Simulation summary

Sc2Rh4ZnGa [P4/mmm], neutral Zn antisite on the Rh site (Zn_Rh), 32-atom supercell, referenced to the pure elements by HSE06 hybrid DFT (remark: doubtful: it includes the strain energy of another functional's geometry) => defect formation energy 1.8 eV
WPd12In3 [P4/mmm], neutral Pd vacancy defect (v_Pd) (site 4 of 5), 32-atom supercell, referenced to the pure elements by rMS-RPBEl (remark: doubtful: it includes the strain energy of another functional's geometry) => defect formation energy 2.0 eV
Ca4RhAu3 [R-3m], neutral Au vacancy defect (v_Au) (8-fold site), 32-atom supercell, referenced to the pure elements by WC (remark: doubtful: it includes the strain energy of another functional's geometry) => defect formation energy 1.3 eV
Pt5SnSb [P4/mmm], neutral Sb vacancy defect (v_Sb), 28-atom supercell, referenced to the pure elements by r²SCAN+D3(BJ)-ATM => defect formation energy 3.1 eV
YbCuSb [P63/mmc], neutral Cu vacancy defect (v_Cu), 24-atom supercell, referenced to the pure elements by HSE06 hybrid DFT (remark: doubtful: it includes the strain energy of another functional's geometry) => defect formation energy 0.4 eV
Ti4RhCo [P4/mmm], neutral Co-on-Ti antisite (next to 4 Co, 1 Rh and 9 Ti), 24-atom cell, from the pure elements by PET-OMat-S (machine-learned potential) => defect formation energy 0.6 eV
Na2PbMnCl6 [R3], neutral Cl interstitial, 30-atom cell, from the pure elements by HSE06 hybrid DFT => defect formation energy 0.9 eV
Ti2CrRh [P4/mmm], neutral Ti antisite on the Cr site (Ti_Cr), 32-atom supercell, referenced to the pure elements by DFT (PBEsol) => defect formation energy 0.3 eV
TaNi6Zn [P-6m2], neutral Ni vacancy defect (v_Ni) (site 1 of 2), 24-atom supercell, referenced to the pure elements by r²SCAN+rVV10 => defect formation energy 1.6 eV
SnTiNb2S8, neutral Nb vacancy defect (v_Nb) (site 1 of 2) in a sheet, 36-atom supercell, referenced to the pure elements by PET-MAD-S 1.6 (machine-learned potential) => defect formation energy 4.1 eV
V3Ni5 [Pbam], neutral vanadium antisite on the Ni site (site 3 of 3), Ni-rich limit, 32-atom supercell by PET-OMat-S (machine-learned potential) => defect formation energy 1.1 eV
TaMn3 [P3m1], neutral Ta antisite on the Mn site (Ta_Mn) (site 3 of 5), Ta-rich limit, 36-atom supercell by PET-OMat-S (machine-learned potential) (remark: not the ground state) => defect formation energy 0.7 eV
Ga3AlN3P [P3m1], neutral N vacancy defect (v_N) (site 2 of 6), 48-atom supercell, referenced to the pure elements by HSE06 hybrid DFT (remark: doubtful: it includes the strain energy of another functional's geometry) => defect formation energy 5.7 eV
Cu6BiO8 [Fm-3m], neutral C interstitial, 30-atom cell, from the pure elements by HSE06 hybrid DFT (remark: doubtful: it includes the strain energy of another functional's geometry) => defect formation energy -0.4 eV
VWCr2 [P4/mmm], neutral V-on-W antisite, 32-atom cell, from the pure elements by r²SCAN-L (remark: doubtful: it includes the strain energy of another functional's geometry) => defect formation energy -0.2 eV
UNi2P2 [I4/mmm], neutral Ni antisite on the P site (Ni_P), 25-atom supercell, referenced to the pure elements by r2SCAN meta-GGA (remark: doubtful: it includes the strain energy of another functional's geometry) => defect formation energy 0.6 eV
ordered Mg0.875Zn0.125 [P3m1], neutral Zn vacancy defect (v_Zn), Mg-rich limit, 72-atom supercell by DFT (PBEsol) => defect formation energy 0.8 eV
Mg2TiGa [P4/mmm], neutral Xe interstitial defect (Xe_i), 32-atom supercell, referenced to the pure elements by HSE06 hybrid DFT (remark: doubtful: it includes the strain energy of another functional's geometry) => defect formation energy 9.0 eV
Hf6PtAl2 [P-62m], neutral Hf vacancy defect (v_Hf) (12-fold site), 27-atom supercell, referenced to the pure elements by HSE06 hybrid DFT (remark: doubtful: it includes the strain energy of another functional's geometry) => defect formation energy 3.1 eV
Rh5GaS8 [F222], neutral H interstitial defect (H_i), 28-atom supercell, referenced to the pure elements by rev-vdW-DF2 (remark: doubtful: it includes the strain energy of another functional's geometry) => defect formation energy -0.2 eV
CaP2O4H4 [C2/c], neutral H vacancy (site 1 of 2), 66-atom cell, from the pure elements by MACE-MPA-0+D3(BJ) (machine-learned potential) => defect formation energy 1.4 eV
Cd5HgS3Se3 [P3m1], neutral Se vacancy (next to 3 Cd and 1 Hg), 48-atom cell, from the pure elements by HSE06 hybrid DFT => defect formation energy 2.2 eV
Pd3Se4 [R-3m], neutral Se antisite on the Pd site (Se_Pd) (next to 6 Se), Pd-rich limit, 28-atom supercell by SevenNet-0 (machine-learned potential) (remark: doubtful: it includes the strain energy of another functional's geometry) => defect formation energy 2.6 eV
Ni3In7 [Im-3m], neutral In vacancy (7-fold site), 40-atom cell, Ni-rich by BEEF-vdW (remark: doubtful: it includes the strain energy of another functional's geometry) => defect formation energy 0.5 eV
Nb4MoCN4 [P3m1], neutral Nb vacancy (site 4 of 4), 40-atom cell, from the pure elements by r2SCAN meta-GGA => defect formation energy 3.9 eV
CuGe2P3 [Imm2], neutral Cu vacancy defect (v_Cu), 30-atom supercell, referenced to the pure elements by DFT (PBEsol) => defect formation energy 1.3 eV
Be2Y2SiO7 [P-421m], neutral Be antisite on the Si site (Be_Si), 48-atom supercell, referenced to the pure elements by r2SCAN meta-GGA => defect formation energy 6.8 eV
ScNiNO [Pmmm], neutral Sc vacancy, 32-atom cell, from the pure elements by DFT (PBEsol) => defect formation energy 8.3 eV
Te3Se4 [C2/m], neutral Te vacancy (site 2 of 2), 35-atom cell, Te-rich by r²SCAN+D3(BJ)-ATM (remark: doubtful: it includes the strain energy of another functional's geometry) => defect formation energy -0.4 eV
CsAsH [C2/m], neutral H vacancy defect (v_H), 54-atom supercell, referenced to the pure elements by mBEEF (remark: doubtful: it includes the strain energy of another functional's geometry) => defect formation energy 0.5 eV
V6AuSi [Pm-3], neutral Si vacancy defect (Va_Si), 32-atom supercell, referenced to the pure elements by DFT (PBEsol) => defect formation energy 4.6 eV
TaVMn2Ir2Al2 [P-4m2], neutral Ir-on-V antisite, 32-atom cell, from the pure elements by MS-PBEl (remark: doubtful: it includes the strain energy of another functional's geometry) => defect formation energy 2.0 eV